r2SCAN ΔSCF on r2SCAN+rVV10 geometries predicts that a C atom (bonded to 3 H and Si; one of 3 alike) of intact adsorbed SiHMe3 on bare (0001) face of beta-Si3N4 (adsorbed at a surface density of 0.67 × 10¹⁴ per cm²) (remark: its lab check passed, but had no case like this; the surface is metastable, as it has a lower form; at best metastable, as a reacted form is lower) has a C 1s core ionization energy (relative to the vacuum level of the surface with no adsorbate, calibrated using one experimental peak) of 290.10 eV.
HSE06 ΔSCF on r2SCAN+rVV10 geometries predicts that an S atom (in SH; bonded to H, and to 3 La of the surface) of reacted H2S (split into SH (on La) and H (on O)) on hexagonal La2O3 with a bare (0001) surface (adsorbed at a surface density of 0.83 × 10¹⁴ per cm²) (remark: its lab check passed, but had no case like this; other products may be lower; a little less sure, as it converged slowly) has a S 2p3/2 core ionization energy (relative to the vacuum level of the surface with no adsorbate, calibrated using one experimental peak) of 166.11 eV.
spin-polarized r2SCAN+rVV10 on geometries relaxed without spin predicts that a shorted capacitor of polar (Pca21) Hf0.5Zr0.5O2 (001) between Ti-ended TiN(111) electrodes (8 cation planes thick, ordered alloy, rock-salt TiN strained to fit the film, abrupt single-domain model, polarization counted from cubic fluorite, polarized from bottom to top, with one added H atom between cation planes 6 and 7 from the bottom, one per 79 Å², neutral cell) (remark: not checked against measurements; the film became distorted at an interface) has a hydrogen insertion energy referenced to H2 at 0 K, uncorrected of -0.26 eV.
CCSD(T)//ωB97X-D3(BJ) gives the CO⁺ + Ni(CO)2(PH3) + 2e⁻ fragmentation channel of gas-phase Ni(CO)3(PH3) under electron impact (remark: not checked against measurements; some of this molecule's thresholds have a large triples correction) an E_th (thermochemical, 0 K) of 15.35 eV.